{"formula": "w-CoO(0001) with a bridging OH density of 5.7 × 10¹⁴ cm⁻² (Co native oxide model)", "case": "reaction [C6H6N]* + MoO2Cl2 → Cl* + [C6H6N]MoO2Cl at a full inhibitor layer of aniline (bound by aniline + OH* → C6H6N* + H2O; 3.6 per nm²), less one molecule per cell,, 1.40 nm² supercell", "xc": "r2SCAN+rVV10", "remark": "an unconfirmed saddle", "transition-state Bader charge of the reacting Co atom [e]": 1.22, "transition-state Bader charge of the reacting N atom [e]": -1.25, "transition-state Bader charge of the reacting Mo atom [e]": 2.26, "transition-state Bader charge of the reacting Cl atom [e]": -0.67}
{"formula": "bare Co(0001)", "case": "reaction RuCpEt(CO)2 → Ru(C5H5)Et(CO)* + CO* (RuCpEt(CO)2 = dicarbonyl(cyclopentadienyl)(ethyl)ruthenium), 0.84 nm² cell", "xc": "r2SCAN+rVV10", "transition-state Bader charge of the reacting Co atom [e]": 0.03, "transition-state Bader charge of the reacting Ru atom [e]": 0.65, "transition-state Bader charge of the reacting C atom [e]": 0.64}
{"formula": "bare (111) face of copper", "case": "reaction CoCp(CO)2 → Co(C5H5)(CO)* + CO* (CoCp(CO)2 = dicarbonyl(cyclopentadienyl)cobalt) at a full inhibitor layer of acetic acid (bound by AcOH → C2H3O2* + ½ H2; 6.7 per nm²), less one molecule per cell,, 1.48 nm² supercell", "xc": "r2SCAN+rVV10", "remark": "the inhibitors move aside, over an unknown barrier", "transition-state Bader charge of the reacting Co atom [e]": 0.90, "transition-state Bader charge of the reacting C atom [e]": 0.88}
{"formula": "amorphous Al2O3 (7.2 OH per nm²) after chemisorption of cyclopentadienylcobalt dicarbonyl as O-Co(CO)2* at O-H* sites with release of CpH", "case": "reaction Co(CO)2* + H2 → Co(CO)(H2)* + CO (with the co-reactant's H-H bond parted), 1.11 nm² supercell", "xc": "r2SCAN+rVV10", "remark": "one patch of a glass that a learned potential made; the saddle covers only an earlier part of the step; the slab has a lower form", "transition-state Bader charge of the reacting Co atom [e]": 0.88, "transition-state Bader charge of the reacting C atom [e]": 1.05}
{"formula": "bare (0001) face of ruthenium", "case": "reaction Co(CO)3(NO) → Co(CO)2(NO)* + CO* at a full inhibitor layer of (dimethylamino)trimethylsilane (bound by SiMe3(NMe2) → SiC5H14N* + ½ H2; 1.9 per nm²), less one molecule per cell,, 1.57 nm² supercell", "xc": "r2SCAN+rVV10", "remark": "an unconfirmed saddle", "transition-state Bader charge of the reacting Co atom [e]": 0.63, "transition-state Bader charge of the reacting C atom [e]": 0.78}